formula & space group & system & theory & remark & result \\
\hline
Ba1 Fe2 Gd1 O5 & Pmma & temperature: 300 K & r2SCAN+U & - & lattice thermal conductivity (k$_{L}$) 3.5 W/(m K); lattice thermal conductivity κ$_{l}$ in the absence of isotopic disorder 3.5 W/(m K); phonon thermal conductivity κ$_{ph}$ in grains of size 100 nm 2.7 W/(m K); lattice thermal diffusivity (D$_{lat}$) 1.3 mm²/s; C$_{V}$ 2.61 MJ/(m³ K); heat-capacity-weighted anharmonic phonon linewidth as a percentage of frequency 4.3 \\
3R-molybdenum sulfide selenide & R3m & - & r²SCAN & - & Tr(ε$_{∞}$)/3 12.60; average static dielectric constant 12.9; average polar optical phonon energy ħω_po 35 meV; mean phonon energy 31 meV \\
Al4 Ga1 P5 & Imm2 & valence-band holes & r2SCAN + spin-orbit coupling & - & peak τ-scaled power factor σS²/τ at 300 K 19 ×10¹⁰ W/(m K² s); peak τ-scaled power factor σS²/τ at 600 K 49 ×10¹⁰ W/(m K² s); peak τ-scaled power factor σS²/τ at 900 K 84 ×10¹⁰ W/(m K² s) \\
Ag1 La1 Se2 & P2$_{1}$/c & - & r2SCAN+rVV10 & - & specific heat capacity at constant volume c$_{V}$ (T = 298 K) 0.239 J/(g K) \\
Mg1 S1 Se1 Zn1 & P3m1 & - & r²SCAN & - & mean force-constant self-term for Mg 109 N/m; mean force-constant self-term for Zn 99 N/m; mean force-constant self-term for Se 128 N/m; mean force-constant self-term for S 135 N/m \\
Er1 Pd3 S4 & Pm$\bar{3}$n & - & r²SCAN & - & intraband plasma frequency Ω$_{p}$ 2.6 eV; RMS Fermi speed 0.28 ×10⁶ m/s; Allen–Dynes logarithmically averaged phonon energy 13 meV; α²F(ω)/ω-weighted RMS phonon energy 20 meV; Eliashberg function moment 2∫ω α²F(ω) dω 230 meV²; energy below which phonons contribute 50% of the EPC constant λ 10 meV \\
Ni2 O8 P2 Sr1 & P$\bar{1}$ & - & r2SCAN+U & without LO-TO splitting & highest phonon wavenumber at q = 0 (without LO–TO splitting) 1149 cm^-1 \\
Mg2Si2AsP3 & C2 & - & r²SCAN & without LO-TO splitting & highest phonon wavenumber at q = 0 (without LO–TO splitting) 475 cm^-1 \\
Ca1 Cs1 O9 P3 & Pnma & - & r²SCAN & - & root-mean-square displacement of Cs along one axis at 298 K 0.145 angstrom; root-mean-square displacement of Ca along one axis at 298 K 0.093 angstrom; root-mean-square displacement of P along one axis at 298 K 0.101 angstrom; root-mean-square displacement of O along one axis at 298 K 0.136 angstrom \\
51R-SiC & R3m & at 600 K & r²SCAN & - & cutoff frequency for 50% of the phonon heat transport 211 cm^-1; cutoff frequency for 90% of the phonon heat transport 381 cm^-1 \\
beta-lithium stannate & - & electron carriers & r2SCAN + spin-orbit coupling & - & 900 K Seebeck coefficient when doped to 1e+18 carriers per cubic centimeter -536 μV K⁻¹; 900 K Seebeck coefficient when doped to 1e+19 carriers per cubic centimeter -340 μV K⁻¹; 900 K Seebeck coefficient when doped to 1e+20 carriers per cubic centimeter -158 μV K⁻¹ \\
KAsF6 & R-3 & holes & r2SCAN + spin-orbit coupling & The holes are so heavy that they may hop rather than move in bands, which the calculation assumes & 300 K Seebeck coefficient when doped to 1e+18 carriers per cubic centimeter 781 μV K⁻¹; 300 K Seebeck coefficient when doped to 1e+19 carriers per cubic centimeter 583 μV K⁻¹; 300 K Seebeck coefficient when doped to 1e+20 carriers per cubic centimeter 385 μV K⁻¹; 300 K Seebeck coefficient when doped to 1e+21 carriers per cubic centimeter 195 μV K⁻¹ \\